{"compound": "clean RuAl(110) slab", "system": "Cl atom (in Cl2Si; bonded to Si; one of 2 alike) of reacted SiHCl3 (split into Cl2Si (on Ru), H (on Ru) and Cl (on Al and Ru)), at a coverage of 1.00/nm²", "method": "r2SCAN on r2SCAN+rVV10 geometries", "remark": "other products may be lower", "ground-state Bader charge of Cl [e]": -0.75, "Bader atomic charge q(Cl) in the core-hole final state, hole charge counted [e]": -0.07, "adsorbate's uptake of Bader electrons in response to core ionisation (overstates the charge transfer)": 0.75}
{"compound": "α-cristobalite SiO2(101) with 4.9 single silanols per nm²", "system": "Cl atom (in Cl2H3HfN2; bonded to Hf; one of 2 alike) of the adsorbed product of the step O-HfCl3* + N2H4 → O-HfCl2(NHNH2)* + HCl (earlier: HfCl4 binds at O-H and loses Cl as HCl), coverage 0.61 per nm²", "method": "r2SCAN on r2SCAN+rVV10 geometries", "remark": "the product may have lower forms", "ground-state Bader charge of Cl [e]": -0.64, "Bader atomic charge q(Cl) in the core-hole final state, hole charge counted [e]": 0.10, "adsorbate's uptake of Bader electrons in response to core ionisation (overstates the charge transfer)": 0.14, "max–min spread in initial-state Cl 2p3/2 chemical shifts among like atoms [eV]": 0.18}
{"compound": "clean amorphous InGaZnO4 surface", "system": "Cl atom (bonded to Si; Cl-Si 2.08 Å) of intact adsorbed SiCl4, at a coverage of 0.86/nm²", "method": "r2SCAN on r2SCAN+rVV10 geometries", "remark": "one small patch, and a learned potential made the glass; at best metastable, as a reacted form is lower", "ground-state Bader charge of Cl [e]": -0.71, "Bader atomic charge q(Cl) in the core-hole final state, hole charge counted [e]": 0.04, "adsorbate's uptake of Bader electrons in response to core ionisation (overstates the charge transfer)": 0.15}
{"compound": "a-Al2O3 (7.2 OH/nm²)", "system": "Cl atom (bonded to Ti; one of 4 alike) of intact adsorbed TiCl4, at a coverage of 0.90/nm²", "method": "r2SCAN on r2SCAN+rVV10 geometries", "remark": "one small patch, and a learned potential made the glass; the surface is metastable, as it has a lower form", "ground-state Bader charge of Cl [e]": -0.61, "Bader atomic charge q(Cl) in the core-hole final state, hole charge counted [e]": 0.04, "adsorbate's uptake of Bader electrons in response to core ionisation (overstates the charge transfer)": 0.14, "max–min spread in initial-state Cl 2p3/2 chemical shifts among like atoms [eV]": 0.14}
{"compound": "clean (110) surface of molybdenum", "system": "Cl atom (in Cl3Ta; bonded to Ta, and to Mo of the surface) of reacted TaCl5 (split into Cl3Ta (on Mo) and 2 × Cl (on Mo)), at a coverage of 0.89/nm²", "method": "r2SCAN on r2SCAN+rVV10 geometries", "remark": "other products may be lower", "ground-state Bader charge of Cl [e]": -0.61, "Bader atomic charge q(Cl) in the core-hole final state, hole charge counted [e]": -0.07, "adsorbate's uptake of Bader electrons in response to core ionisation (overstates the charge transfer)": 0.73}
{"compound": "hydroxyl-covered monoclinic ZrO2(001) with a bridging OH density of 7.5 × 10¹⁴ cm⁻²", "system": "Cl atom (in ClMoO2; bonded to Mo; accepting an H bond from O) of the adsorbed product of the step O-H* + MoO2Cl2 → O-MoO2Cl* + HCl, at a coverage of 0.93/nm²", "method": "r2SCAN on r2SCAN+rVV10 geometries", "remark": "the product may have lower forms", "ground-state Bader charge of Cl [e]": -0.58, "Bader atomic charge q(Cl) in the core-hole final state, hole charge counted [e]": 0.07, "adsorbate's uptake of Bader electrons in response to core ionisation (overstates the charge transfer)": 0.26}
{"compound": "cubic copper (Cu)", "space_group": "Fm-3m", "system": "Cl on Cu's site at the extrinsic stacking fault on (111)", "method": "DFT-r2SCAN", "net atomic charge of Cl from Bader analysis, site nearest the fault plane [e]": -0.60, "nearest-neighbour distance of Cl at the site closest to the fault plane [angstrom]": 2.599, "net atomic charge of Cl from Bader analysis, far from the fault [e]": -0.60, "shortest bond length of Cl in the bulk-like region away from the fault [angstrom]": 2.6, "relaxation volume at a bulk-like site far from the fault plane [Å3]": 8.6}
{"compound": "F–Si(100)(2×1) with one Si–F bond per dimer atom", "system": "Cl atom (in Cl2HSi; bonded to Si; one of 2 alike) of reacted SiHCl3 (split into Cl2FHSi (with F from the slab, with no bond to the surface) and Cl (on Si)), at a coverage of 0.85/nm²", "method": "r2SCAN on r2SCAN+rVV10 geometries", "remark": "other products may be lower", "ground-state Bader charge of Cl [e]": -0.73, "Bader atomic charge q(Cl) in the core-hole final state, hole charge counted [e]": 0.06, "adsorbate's uptake of Bader electrons in response to core ionisation (overstates the charge transfer)": 0.10}
{"compound": "clean InP(110) slab", "system": "Cl atom (bonded to In of the surface) of the adsorbed product of the step MoO2Cl2 → MoO2Cl* + Cl*, at a coverage of 0.68/nm²", "method": "r2SCAN on r2SCAN+rVV10 geometries", "remark": "the product may have lower forms", "ground-state Bader charge of Cl [e]": -0.62, "Bader atomic charge q(Cl) in the core-hole final state, hole charge counted [e]": 0.06, "adsorbate's uptake of Bader electrons in response to core ionisation (overstates the charge transfer)": 0.24}
{"compound": "bare (010) surface of NiSi (space group Pnma, b < a and b < c)", "system": "Cl atom (bonded to Si, and to Ni of the surface; one of 2 alike) of intact adsorbed SiHCl3, at a coverage of 0.89/nm²", "method": "r2SCAN on r2SCAN+rVV10 geometries", "remark": "the thin slab distorts; the surface is metastable, as it has a lower form; at best metastable, as a reacted form is lower", "ground-state Bader charge of Cl [e]": -0.66, "Bader atomic charge q(Cl) in the core-hole final state, hole charge counted [e]": -0.06, "adsorbate's uptake of Bader electrons in response to core ionisation (overstates the charge transfer)": 0.59, "max–min spread in initial-state Cl 2p3/2 chemical shifts among like atoms [eV]": 0.08}
{"compound": "clean (0001) surface of ruthenium", "system": "Cl atom (in Cl3W; bonded to W, and to Ru of the surface; one of 2 alike) of reacted WCl5 (split into Cl3W (on Ru) and 2 × Cl (on Ru)), at a coverage of 0.99/nm²", "method": "r2SCAN on r2SCAN+rVV10 geometries", "remark": "other products may be lower", "ground-state Bader charge of Cl [e]": -0.51, "Bader atomic charge q(Cl) in the core-hole final state, hole charge counted [e]": -0.02, "adsorbate's uptake of Bader electrons in response to core ionisation (overstates the charge transfer)": 0.73, "max–min spread in initial-state Cl 2p3/2 chemical shifts among like atoms [eV]": 0.27}
{"compound": "bare NiAl(110)", "system": "Cl atom (bonded to Al and 2 Ni of the surface) of reacted WCl6 (split into Cl4W (on Al and Ni) and 2 × Cl (on Al and Ni)), coverage 1.08 per nm²", "method": "r2SCAN on r2SCAN+rVV10 geometries", "remark": "other products may be lower", "ground-state Bader charge of Cl [e]": -0.69, "Bader atomic charge q(Cl) in the core-hole final state, hole charge counted [e]": -0.12, "adsorbate's uptake of Bader electrons in response to core ionisation (overstates the charge transfer)": 0.55}
{"compound": "clean (111) surface of aluminum", "system": "Cl atom (bonded to Zr; one of 2 alike) of intact adsorbed ZrCl4, at a coverage of 0.91/nm²", "method": "r2SCAN on r2SCAN+rVV10 geometries", "ground-state Bader charge of Cl [e]": -0.64, "Bader atomic charge q(Cl) in the core-hole final state, hole charge counted [e]": 0.00, "adsorbate's uptake of Bader electrons in response to core ionisation (overstates the charge transfer)": 0.70}
{"compound": "β-Si3N4(0001) with 6.0 NH2 and 6.0 NH per nm²", "system": "Cl atom (in Cl3H2NTa; bonded to Ta; one of 3 alike) of the adsorbed product of the step N-TaCl4* + NH3 → N-TaCl3(NH2)* + HCl (earlier: TaCl5 binds at N-H and loses Cl as HCl), coverage 0.67 per nm²", "method": "r2SCAN on r2SCAN+rVV10 geometries", "remark": "the product may have lower forms", "ground-state Bader charge of Cl [e]": -0.65, "Bader atomic charge q(Cl) in the core-hole final state, hole charge counted [e]": 0.05, "adsorbate's uptake of Bader electrons in response to core ionisation (overstates the charge transfer)": 0.20, "max–min spread in initial-state Cl 2p3/2 chemical shifts among like atoms [eV]": 0.07}
{"compound": "clean (110) surface of tungsten", "system": "Cl atom (in Cl2Si; bonded to Si, and to W of the surface) of reacted Si2Cl6 (split into ClSi (on W), Cl2Si (on W) and 3 × Cl (on W)), at a coverage of 0.88/nm²", "method": "r2SCAN on r2SCAN+rVV10 geometries", "remark": "other products may be lower", "ground-state Bader charge of Cl [e]": -0.69, "Bader atomic charge q(Cl) in the core-hole final state, hole charge counted [e]": -0.09, "adsorbate's uptake of Bader electrons in response to core ionisation (overstates the charge transfer)": 0.80}
{"compound": "p(2×2)-O/Ir(111) (0.25 ML, fcc hollow)", "system": "Cl atom (bonded to Ta, and to Ir of the surface; one of 2 alike) of intact adsorbed TaCl5, at a coverage of 0.98/nm²", "method": "r2SCAN on r2SCAN+rVV10 geometries", "remark": "at best metastable, as a reacted form is lower; a bond of the surface opens", "ground-state Bader charge of Cl [e]": -0.46, "Bader atomic charge q(Cl) in the core-hole final state, hole charge counted [e]": 0.03, "adsorbate's uptake of Bader electrons in response to core ionisation (overstates the charge transfer)": 0.58, "max–min spread in initial-state Cl 2p3/2 chemical shifts among like atoms [eV]": 0.07}